Calculated properties

When a surface Hf atom (bonded to 6 O, and to Cl of the adsorbate; 1.4 Å below the adsorbate-free surface's top heavy atom) beside intact adsorbed TaCl5 on amorphous HfO2 bearing 6.7 OH groups per square nanometer (adsorbed at an areal density of 0.84/nm²) is calculated with r²SCAN on r²SCAN+rVV10 geometries (remark: one small patch, and a learned potential made the glass; a bond of the surface opens), the ground-state Bader charge of Hf is 2.65 e and the final-state partial charge on Hf from Bader analysis, including the charge of the core hole is 2.78 e.